HfSiO4 (010) in Cmmm, orthorhombic, 13.0 Å thin film
functional: PBEsol
surface energy per unit area: 1.3 J/m²